monoclinic ZrO2 in P21/c, complex of a Cl substitutional on O and a Mg substitutional on Zr (Cl_O–Mg_Zr), charge -2, spin 1/2, on the O site with 3 Zr at a mean 2.09 Å, about C1 symmetry, nucleus: O with 4 Zr at 2.12 to 2.29 Å, 2.12 Å from the atom with the most spin by r2SCAN on HSE06 geometries (remark: in a test radical the isotropic part was over 25% off the all-electron value) → a_iso(¹⁷O) -3.17 MHz, anisotropic ¹⁷O hyperfine coupling constant b (A∥ = a + 2b) -6.12 MHz
isolated Al adatom on Fe(100) by RPBE → shortest distance to an Fe atom at the most stable adsorption site 2.50 Å, height above the topmost atom of the clean surface at the most stable adsorption site 1.31 Å, Bader charge in the most favourable adsorption site 0.63 e, absolute Hirshfeld spin moment of the adatom at its most stable site 0.27 μB
SiH3CH3 adsorbed on the CO-precovered (8.6 nm⁻²), Ni/Si-terminated NiSi(111) surface, 1.16 nm² cell by rev-vdW-DF2 (remark: the surface itself rearranges) → Bader charge on the adsorbate (net) 0.03 e, adsorption-induced work function change -0.31 eV, largest harmonic frequency of the adsorbed species 3032 cm^-1
substitutional Nb replacing one Si atom at a depth of 5.4 Å beneath the Si-terminated C49-TiSi2(021) surface, axes a < c < b by r2SCAN+rVV10 on rescaled rev-vdW-DF2 geometries (remark: the same calculation in rev-vdW-DF2 missed its lab check on pure metals; the real surface would probably be partly covered by its own adatoms) → E_f(Nb_Si) with respect to solid Nb and Si 1.21 eV
surface-fluorinated monoclinic HfO2(001) bearing 7.6 bridging fluorine atoms per square nanometer, F atom (bonded to Cl, and to Hf of the surface) of intact adsorbed ClF3, coverage 0.95 per nm² by r2SCAN on r2SCAN+rVV10 geometries (remark: one of several forms of this termination; the surface is metastable, as it has a lower form; at best metastable, as a reacted form is lower; less sure, as electrons probably drifted into a level that the hole pulls down) → Bader charge on F in the core-hole state, including the charge of the hole 0.03 e, increase in the adsorbate's Bader electron population with the core hole (an overestimate of the charge transfer) 0.23
AlN(10-10) (clean surface), Ge atom (in GeH3; bonded to 3 H, and to N of the surface) of reacted GeH4 (split into GeH3 (on N) and H (on Al)), coverage 1.08 per nm² by PBEsol ΔSCF on r2SCAN+rVV10 geometries (remark: its lab check passed, but had no case like this; a 3p hole stands in for the 3d one; other products may be lower) → Ge 3d5/2 BE (vs. E_vac of the adsorbate-free surface, one-point calibration to experiment) 36.04 eV
Cu substituting for Mo at the coincidence interface of tetragonal MoSi2(110) with N-terminated wurtzite AlN(000-1), one solute atom per 0.71 nm², matched at 4:9 surface cells, rotated by 0.1°, AlN strained by -2.8% and -3.1% by r²SCAN (remark: not checked against measurements; an idealized interface, with no sites tried inside the AlN) → solute segregation energy to the energetically preferred site from a substitutional site in bulk MoSi2 (negative if bound) -2.47 eV
bixbyite In2O3, complex of a C substitutional on O and a Ge substitutional on In (C_O–Ge_In), in its lowest form at each charge by r²SCAN (remark: not checked against measurements) → lowest principal value of the defect elastic dipole, q = +3, Fermi energy at the valence-band maximum (expansion positive) 0.8 eV, P2 (principal elastic dipole components ordered P1 ≤ P2 ≤ P3, positive = expansive), q = +3, EF = E_VBM 13.0 eV, P_max(q = +3, EF = E_VBM), largest eigenvalue of the elastic dipole tensor (positive = expansion) 19.0 eV
amorphous In-Zn-O with In:Zn = 5:1, O atom (bonded to 3 In and 1 Zn at 2.06 to 2.25 Å), defect-free, quenched sample 5 by r²SCAN (remark: such values missed their lab check; a learned potential made the glass) → ¹⁷O quadrupolar coupling constant C_Q -3.64 MHz, electric-field-gradient (EFG) asymmetry η 0.55
Si(100) 2×1 with both atoms of every dimer bearing one Cl, etch step (*Si)2SiCl2 + Br(g) → (*Si)SiBrCl2 + *Si• (Br• breaking the Si-Si back bond; once the site has reacted with 1 Cl2), 1.18 nm² cell by RPBE//r2SCAN+rVV10 (remark: not checked against measurements; includes the strain of a crowded layer; without the halogen atom's spin-orbit coupling) → energy of adsorption before the reaction step (negative if bound) -0.05 eV
Pca2_1 HfO2:(Y,Ge) with 12.5% Y and 6.25% Ge on the cation sublattice and 3.12% charge-compensating V_O on the O sublattice, stress-free, one quasi-random Hf26Y4Ge2O62 cell by DFT-LDA → direction-averaged clamped-strain static permittivity 24.2, εaa(0) at fixed strain, a being the long axis 19.8, static relative permittivity εr along the b axis at constant strain 23.7, clamped static relative permittivity along the polar axis c 29.1
V_O defect in the interface region of a-HfO2 on a-SiO2, 5.6 Å into the amorphous HfO2 from interface 2, total charge +1, reaction: H in the O vacancy → the vacancy + H on a nearby anion by r²SCAN (remark: one path at one site in one model; not checked against measurements) → Ea (forward) 3.15 eV
h-BN in P63/mmc, B on N's site next to B on N's site, at the measured lattice, charge 0, atom: B with 2 N at 1.45 to 1.48 Å and 1 B at 1.76 Å, bonded to the defect's own B by PBEsol ΔSCF on r2SCAN geometries (remark: such values missed their lab check, which had only other elements) → B 1s binding energy shift with respect to the pristine bulk -0.21 eV
Si3N4 on the polar faces of GaN, N vacancy (charge +1; 5.3 Å into the amorphous Si3N4 from the interface at the N face (000-1) of GaN; nearest its centre are Si at 1.4 Å, Si at 2.0 Å and N at 2.3 Å) in a stack by PBEsol on HSE06 geometries (remark: atoms' shifts narrowly missed their lab check; one small model of the interface; includes a wider rearrangement of the stack; atoms move off their sites; a bond of the stack has broken) → defect-induced N 1s BE shift without final-state effects (one atom 2.9 Å from the defect center, 3rd highest signed value of the 3 site types there) -0.10 eV, initial-state N 1s core-level shift (CLS) in binding energy due to the defect for a single atom at 2.9 Å from its centre (2nd highest in value of 3 inequivalent sites there) 0.31 eV, defect-induced N 1s XPS binding energy shift in the initial-state approximation for the one atom of the highest-valued of 3 types located 2.9 Å from the center of the defect 0.51 eV, defect-induced Si 2p core-level binding energy shift (initial-state approximation, single atom at 3.0 Å from the defect centre, lower-valued of 2 groups there) -0.22 eV, initial-state contribution to the defect-induced Si 2p binding-energy shift ΔEB of an individual atom 3.0 Å from the defect center (algebraically higher of 2 distinct shifts at that distance) 0.19 eV, defect-induced N 1s core-level binding energy shift (initial-state approximation, single atom at 3.1 Å from the defect centre, lower-valued of 2 groups there) -0.23 eV
initially clean Cu(111) with 6.1 H atoms added per nm², recoil ejection of Cu from the surface, kick along the outward normal to the Cu atom, which has 9 Cu-Cu and 2 Cu-H bonds to the surface and lies 0.94 Å below the highest atom, 0.66 nm² cell at 0 K, one trajectory after a recoil of 5.279 eV, the departing fragment being the kicked atoms with any ligands that hung on them, less any that have broken away by r2SCAN molecular dynamics → height gained by the departing fragment at t = 134.28 fs 3.51 Å, height gained by the departing fragment at t = 181.59 fs 4.00 Å
SiMe2(NMe2)2 adsorbed on bare In0.5Ga0.5As(110), coverage 0.69 per nm², intact by RPBE-D3//r2SCAN+rVV10 (remark: the same calculation in r2SCAN+rVV10 missed its lab check; the alloy is an ordered stand-in) → adsorbate binding energy Eb (more negative = stronger binding) -0.92 eV
RhAl in Pm-3m, Zr diffusion by exchange with a vacancy, on Rh's site, paired with a vacancy of Rh by PBEsol on r2SCAN geometries (remark: the same calculation in r2SCAN missed its lab check; may not be converged with the cell's size; an upper bound) → diffusion activation energy at constant vacancy concentration 3.44 eV
amorphous Ga-Zn-O with Ga:Zn = 5:1, O atom (bonded to 2 Ga and 1 Zn at 1.80 to 1.93 Å), defect-free, quenched sample 6 by HSE06 on r2SCAN geometries (remark: such values missed their lab check; a learned potential made the glass) → ¹⁷O quadrupolar coupling constant C_Q 5.09 MHz
β-Si3N4 in P63/m, Tc substitutional on Si (Tc_Si), net spin 2 μB at charge -3 and 3 μB at charge -4, in a metastable form at charge -3 by r²SCAN (remark: one charge is never the lowest (negative U); an unsure charge correction; one vibration describes it poorly; such barriers missed their lab check, and real ones can be far lower) → classical barrier to electron trapping by the defect in charge state -3, from configuration-coordinate curves 0.36 eV, Eb (Marcus), electron capture, q = -3 0.08 eV, activation barrier for capture of a hole at charge -4, Marcus model 0.94 eV
4H-SiC(0001), with one H on each top Si atom, etch step (*C)Si(OH)3 + H2O(g) → *CH + Si(OH)4(g) (H2O breaking the last Si-C back bond; once the site has reacted with 2 H2O), 0.98 nm² cell by r2SCAN+rVV10 (remark: may include the relief of strain in an etched pit; on the hexagonally stacked one of this polytype's two terraces) → final-state length of the newly formed C–H bond 1.08 Å
CHC(C)O adsorbed on Al/Ru-terminated RuAl(110) by rev-vdW-DF2 → Bader charge on the adsorbate (net) -1.48 e, ΔΦ_ads at an area of 1.01 nm² per adsorbate 0.56 eV, largest harmonic frequency of the adsorbed species 2935 cm^-1
amorphous Ga-Zn-O with Ga:Zn = 1:1, Ga atom (neighbours O at 1.78, 1.84 and 1.90 Å; nearest metal Zn at 2.68 Å; 1.56 Å from the defect) with the most spin in its sphere at an O vacancy (charge +1; the missing O was bonded to 2 Ga and 1 Zn; nearest metals Ga at 1.6 Å, Ga at 2.0 Å, Zn at 2.4 Å, Zn at 3.1 Å and Zn at 3.2 Å) by r²SCAN (remark: not checked against measurements; a learned potential made the glass; this method's Ga and In couplings were 30 to 70% too small in two measured radicals; the isotropic part lacks core polarization; this form is never the stable one in HSE06) → A_iso(⁶⁹Ga) 1680 MHz, gallium-69 principal hyperfine value of least magnitude 1603 MHz, intermediate-magnitude principal value of the ⁶⁹Ga hyperfine tensor 1604 MHz, largest-magnitude principal component of the gallium-69 hyperfine interaction 1831 MHz
a-InGaZnO4 (cooling rate 3 K/ps), O atom (bonded to 2 In, 1 Ga and 1 Zn; to 1 In, 1 Ga and 1 Zn without the defect; 3.33 Å from the defect) at interstitial H (charge -1; as a hydroxyl; nearest metals Ga at 2.4 Å, Zn at 2.4 Å, In at 2.5 Å, In at 2.8 Å and Ga at 3.3 Å) by LAK on r2SCAN geometries (remark: such values missed their lab check; a learned potential made the glass; it may ionize in a larger cell; metals trap two of the electrons, and in HSE06 such forms are almost never as stable as charge +1; includes a lasting rearrangement of the glass) → ¹⁷O quadrupolar coupling constant C_Q -2.35 MHz
amorphous 1:3:2 indium-gallium-zinc oxide, Ga atom (bonded to 4 O; 3.06 Å from the defect) at interstitial H (charge -1; as H on metal; nearest metals Zn at 1.8 Å, In at 2.0 Å, Zn at 2.0 Å, Ga at 3.1 Å and Zn at 3.6 Å) by HSE06 on r2SCAN geometries (remark: such values missed their lab check; a learned potential made the glass; usually not the lowest form at this charge; includes a lasting rearrangement of the glass; the sign means little, as η is near 1) → ⁷¹Ga quadrupole coupling C_Q (eQV_zz/h) 8.5 MHz